Task: estimate the r2SCAN result for monoclinic TaP2O7 [#4].
Answer: net magnetic moment 0.10 μB/atom